With mBEEF, we obtain for GeH<sub>4</sub> in I-43m (pressurized to 1 GPa) (remark: doubtful) a conduction-band effective mass of 1.02 m₀.
Calculations on C<sub>14</sub>H<sub>12</sub>N<sub>2</sub>O<sub>4</sub> in P-1 (-0.8% (001) biaxial strain) with rVV10 (remark: doubtful) yield a conduction-band effective mass of 3.56 m₀.
With PBEsol, we obtain for ThNa<sub>2</sub>Sb<sub>2</sub> in P-3m1 a conduction-band effective mass of 0.50 m₀.
Calculations on C<sub>10</sub>H<sub>8</sub>BrN<sub>3</sub>O<sub>2</sub> in P2<sub>1</sub>/m (+2% (001) biaxial strain) with rVV10 (remark: doubtful) yield a conduction-band effective mass of 8.45 m₀.
With rev-vdW-DF2, we obtain for C<sub>2</sub>I<sub>4</sub>O<sub>2</sub>Pt<sub>2</sub> in C2/c (+1.6% biaxial strain in (010), no Poisson relaxation) (remark: doubtful) a conduction-band effective mass of 2.68 m₀.
Calculations on CaGeAs<sub>2</sub> in I-42d with OFR2 yield a conduction-band effective mass of 0.43 m₀.
Calculations on TcRb<sub>3</sub>O<sub>4</sub> in I-42m with HSE06 yield a conduction-band effective mass of 1.45 m₀.
Calculations on C<sub>4</sub>H<sub>3</sub>P<sub>3</sub> in Pc with HSE06+D3 (remark: doubtful) yield a conduction-band effective mass of 0.98 m₀.
Calculations on WSe<sub>2</sub> in P-6m2 (pressurized to 1 GPa) with r2SCAN+rVV10 yield a conduction-band effective mass of 0.50 m₀.
Calculations on C<sub>5</sub>H<sub>9</sub>NO<sub>3</sub>S in P1 with PBEsol+D3(BJ) yield a conduction-band effective mass of 3.05 m₀.
Calculations on AgF2H in R-3m (+2% biaxial strain in the (0001) plane, other dimensions held) with rSCAN yield a conduction-band effective mass of 0.57 m₀.
With PBEsol+D3, we obtain for ZnCaBaP<sub>2</sub> in Cmc2<sub>1</sub> a conduction-band effective mass of 0.32 m₀.
With LDA, we obtain for ordered W<sub>0.25</sub>Mo<sub>0.75</sub>Se<sub>2</sub> in P-6m2 (-1% (0001) biaxial strain) a conduction-band effective mass of 0.51 m₀.
With r2SCAN+rVV10, we obtain for Zn<sub>5</sub>Be<sub>2</sub>S<sub>7</sub> in R3m (+3% (0001) biaxial strain) a conduction-band effective mass of 0.25 m₀.
Calculations on AlSr<sub>2</sub>BaO<sub>4</sub>F in I4/mcm (-2.4% biaxial strain in (110), no Poisson relaxation) with r2SCAN yield a conduction-band effective mass of 1.11 m₀.
Calculations on GaSrSiH in P3m1 (+2.4% biaxial strain in (10-10), no Poisson relaxation) with rev-vdW-DF2 yield a conduction-band effective mass of 0.26 m₀.
Calculations on ZrSnTi<sub>2</sub>S<sub>8</sub> in P3m1 with HSE06 yield a conduction-band effective mass of 0.80 m₀.
Calculations on AuBaF<sub>5</sub> in P-1 with MVS (remark: doubtful) yield a conduction-band effective mass of 2.37 m₀.
Calculations on BrI in Cmcm with rSCAN yield a conduction-band effective mass of 0.78 m₀.
Calculations on W<sub>4</sub>MgCa<sub>3</sub>O<sub>16</sub> in C2 with PBEsol (remark: doubtful) yield a conduction-band effective mass of 3.27 m₀.
Calculations on Al<sub>2</sub>ScLaO<sub>6</sub> in Imm2 (-0.8% (001) biaxial strain) with vdW-DF yield a conduction-band effective mass of 1.74 m₀.
Calculations on MgKAsO<sub>4</sub> in I-4 with TM yield a conduction-band effective mass of 0.50 m₀.
With PBEsol, we obtain for Cs2TeCl4I2 in I4/m a conduction-band effective mass of 0.35 m₀.
With r2SCAN+D4, we obtain for BaCu2O2 in I41/amd a conduction-band effective mass of 0.37 m₀.
With TASK, we obtain for CsRbAgBi in P21/m (remark: doubtful) a conduction-band effective mass of 0.62 m₀.
Calculations on C<sub>4</sub>H<sub>10</sub>Se in P2<sub>1</sub> with rVV10 yield a conduction-band effective mass of 0.93 m₀.
Calculations on Ca<sub>4</sub>N<sub>2</sub>Se in Cmcm with r2SCAN yield a conduction-band effective mass of 0.40 m₀.
With WC, we obtain for ordered Cd<sub>0.5</sub>Hg<sub>0.25</sub>Zn<sub>0.25</sub>Te in Cm a conduction-band effective mass of 0.03 m₀.
With HSE06+D3(BJ), we obtain for CH<sub>7</sub>P<sub>7</sub>O<sub>4</sub> in Pc (pressurized to 3 GPa) (remark: doubtful) a conduction-band effective mass of 1.85 m₀.
With LDA, we obtain for PtMgO<sub>3</sub> in P6<sub>3</sub>22 (remark: doubtful) a conduction-band effective mass of 1.26 m₀.
Calculations on ZrSr<sub>2</sub>O<sub>2</sub>S<sub>2</sub> in I4/mmm with r2SCAN yield a conduction-band effective mass of 0.80 m₀.
Calculations on K<sub>2</sub>TeAt<sub>6</sub> in I4/m with LDA yield a conduction-band effective mass of 0.48 m₀.